DFT results

With vdW-DF-C09, we obtain for TiCu (space group P3m1, trigonal) a calculated band gap Eg of 0.00 eV.